1. TaGeSi (P3_212): r²SCAN electronic DOS at the Fermi energy 0.40 per eV per atom